DFT results

[PBE+D3] CdGePAs (space group R3m, rhombohedral), external pressure of 2 GPa: computed bandgap = 0.00 eV
[PBEsol] ordered Ge2.5Si0.5N4 (space group I-4, tetragonal): V/N = 11.0 Å³/atom
[PBE] CoTi (space group Pm-3m, cubic): spin polarisation near the Fermi level = 29.80 %
[PBE] ordered Mg0.8Zn0.2Se (space group I4/m, tetragonal): electron band mass = 0.30 m_e